- Ba2MnZn2Sb2O2 (space group I4/mmm, No. 139): GGA-PBEsol ΔE_f -1.20 eV atom⁻¹
- HfV2Al2In2 (space group Imm2, No. 44): PET-OMat-S (machine-learned potential) ΔE_f -0.05 eV atom⁻¹
- Ti3C (space group Cmmm, No. 65): r2SCAN meta-GGA ΔE_f -0.50 eV atom⁻¹
- HfTi2N (space group Cmmm, No. 65): BEEF-vdW ΔE_f -0.97 eV atom⁻¹
- Pb2HgSnSe4 (space group P2/m, No. 10): optPBE-vdW ΔE_f -0.41 eV atom⁻¹
- ZrTiMoN3 (space group P312): r2SCAN meta-GGA ΔE_f -1.25 eV atom⁻¹
- WAgGa2 (space group P4/mmm, No. 123): vdW-DF3-opt1 ΔE_f 0.20 eV atom⁻¹
- Tl2In3Br3I2 (space group C2/m, No. 12): OFR2 (remark: doubtful: it includes the strain energy of another functional's geometry) ΔE_f -0.78 eV atom⁻¹
- CaPtPb2O6 (space group Cmmm, No. 65): DFT-LDA ΔE_f -1.61 eV atom⁻¹
- Ge2Sn2S3Se (space group R3m, No. 160): r2SCAN meta-GGA (remark: doubtful: it relaxed to a cell whose proportions differ from the given one's by over 8%) ΔE_f -0.29 eV atom⁻¹
- Ga5AlN4As2 (space group P3m1): HSE06 hybrid DFT ΔE_f -0.27 eV atom⁻¹
- Sn2Bi2Te2S3 (space group Cm, No. 8): N12 ΔE_f -0.24 eV atom⁻¹
- SrAl2S2Se2 (space group Cccm, No. 66): HSE06 hybrid DFT ΔE_f -1.53 eV atom⁻¹
- PbAl2Si2O8 (space group P-3, No. 147): MS0 ΔE_f -2.83 eV atom⁻¹
- Pd6HfSn (space group Fm-3m, No. 225): r2SCAN meta-GGA ΔE_f -0.68 eV atom⁻¹
- Ba2PtH4 (space group I4/mmm, No. 139): PET-OMAD-S (machine-learned potential) ΔE_f -0.59 eV atom⁻¹